Calculated properties

PbSn3O8 in Immm / r²SCAN+rVV10, without spin-orbit coupling, averaged at 300 K, over all directions / average hole effective mass: 1.65 m_e
phosphorus oxynitride (PON) in P2_12_12_1 / r²SCAN, averaged at 300 K, over all directions / average hole effective mass: 3.75 m_e
zinc oxide (ZnO) in P4/nmm / r²SCAN+rVV10, averaged at 300 K / average hole effective mass: 0.82 m_e [experiment: ZnO (wurtzite, P63mc): hole mass = 0.59 m_e]